Simulation summary

Q: What does N12-SX give for the (1 0 0) facet of In2 N4 Sc1 Y1 (space group No. 119) (7.1 Å thick)?
A: The calculated band-gap energy is 1.58 eV.

Task: estimate the MS-PBEl result for the (0 1 0) facet of Cs2 F4 O2 Te1 (space group No. 12) (12.5 Å thick).
Answer: calculated band-gap energy 3.77 eV

Q: What does HSE06 give for CaTi2O5 (space group P-1)?
A: The calculated band-gap energy is 4.50 eV.

Task: estimate the HSE12s result for Rh3Ga (space group Pm-3m).
Answer: calculated band-gap energy 0.00 eV

Task: estimate the HSE06+D3(BJ) result for Nb3 Se4 Te2 (space group No. 1).
Answer: calculated band-gap energy 0.00 eV

Task: estimate the PBEsol result for Sc3RhCo2Ge3 (space group Amm2).
Answer: calculated band-gap energy 0.00 eV

Task: estimate the HSE06 result for Ru3 Sc2 Si3 Ti1 (space group No. 38).
Answer: calculated band-gap energy 0.00 eV

Q: What does rSCAN give for the (010) surface of Li2S (space group Pnma) (7.5 Å film)?
A: The calculated band-gap energy is 3.47 eV.

Q: What does r2SCAN+D3(BJ) give for Ge1 Li8 O8 Sn1 (space group No. 38)?
A: The calculated band-gap energy is 3.86 eV.

Q: What does r²SCAN give for the (100) surface of HfCoPt2 (space group I4/mmm) (3.9 Å film)?
A: The calculated band-gap energy is 0.00 eV.

Task: estimate the HSEsol result for a (001) film of Al8 Ir2 Rh1 (film thickness ~11 Å, plane indexed on the ordered lattice).
Answer: calculated band-gap energy 0.00 eV

Task: estimate the HISS result for the (1 0 0) facet of sodium ozonide (NaO₃) (space group No. 44) (9.3 Å thick).
Answer: calculated band-gap energy 0.00 eV